MgGeN2 in R3m, -0.75% biaxial strain in the (0001) plane
functional: DFT (PBEsol)
remark: without LO-TO splitting
ω_max(Γ): 828 cm^-1

Hf3PbC2Ge2 in No. 35
functional: PET-MAD-S 1.6 (machine-learned potential)
remark: without LO-TO splitting
ω_max(Γ): 766 cm^-1